Computed values

## MgZn3Pt6Si2 (R3m)
r2SCAN results
cell volume per atom: 16 A^3/atom

## Cu2Ga2STe3 (C2), Cd substituting for Cu, 1 in 8
r2SCAN results
unit cell dimension a: 13.12 Å
cell parameter along the b axis: 5.929 Å
cell length c: 5.916 Å
average distance from the impurity site to its closest neighbour: 2.570 Å
relative change in volume per atom: 3.196 %